DFT results

ScRhNiCu (space group F-43m) by HSE06 => E$_{f}$ -0.5 eV atom⁻¹
AlCNbSc$_{2}$ (space group No. 123) by MACE-MPA-0 (machine-learned potential) => E$_{f}$ -0.5 eV atom⁻¹
W4SiC2P (space group P-6m2) by SCAN (remark: doubtful: it includes the strain energy of another functional's geometry) => E$_{f}$ 0.2 eV atom⁻¹
Mg4SnTe5 (space group Immm) by PBEsol+D3(BJ) (remark: doubtful: it includes the strain energy of another functional's geometry) => E$_{f}$ -0.7 eV atom⁻¹
AlCa$_{3}$N$_{3}$ (space group No. 123) by RPA@r²SCAN => E$_{f}$ -0.8 eV atom⁻¹
In$_{2}$N$_{4}$ZnZr (space group No. 6) by PBEsol => E$_{f}$ -0.4 eV atom⁻¹
Ba2Ga3Sn (space group Pmm2) by vdW-DF-C09 (remark: doubtful: it includes the strain energy of another functional's geometry) => E$_{f}$ -0.6 eV atom⁻¹
AuPSr (space group No. 187) by HSE06 (remark: doubtful: it includes the strain energy of another functional's geometry) => E$_{f}$ -0.9 eV atom⁻¹
BaLi$_{2}$P$_{2}$Sr (space group No. 44) by MS2 (remark: doubtful: it includes the strain energy of another functional's geometry) => E$_{f}$ -1.0 eV atom⁻¹
Al$_{4}$GaN$_{5}$ (space group No. 71) by r2SCAN => E$_{f}$ -1.2 eV atom⁻¹
BaCa$_{4}$Cd (space group No. 123) by r²SCAN+D3(BJ)+SOC => E$_{f}$ -0.1 eV atom⁻¹
LaSe$_{3}$Y (space group No. 62) by r²SCAN+SOC (remark: doubtful: it includes the strain energy of another functional's geometry) => E$_{f}$ -2.3 eV atom⁻¹
Au$_{2}$Ca$_{4}$P$_{4}$PdPt (space group No. 44) by r2SCAN => E$_{f}$ -1.1 eV atom⁻¹
As$_{5}$B$_{2}$In$_{3}$ (space group No. 119) by r²SCAN+rVV10 => E$_{f}$ 0.0 eV atom⁻¹
CN$_{3}$Nb$_{2}$Ta$_{2}$ (space group No. 25) by HSE06 (remark: doubtful: it includes the strain energy of another functional's geometry) => E$_{f}$ -1.0 eV atom⁻¹
Be3HgTe4 (space group P-43m) by r²SCAN+D3(BJ) => E$_{f}$ -0.3 eV atom⁻¹